Simulation summary

HISS predicts that O vacancy decorated with 2 H atoms near the amorphous HfO2/amorphous In2O3 interface (0.0 Å deep in a-HfO2, measured from interface 1) (remark: one site in one model; the glass itself may hold the carrier; the passivant doesn't stay bonded at the defect; a nearby site is lower; a lower state of another sort isn't counted; its depth differs with its charge; the same calculation in HSE06 missed its lab check) has a +4/+2 trap level above the valence band edge of amorphous In2O3 of 2.90 eV.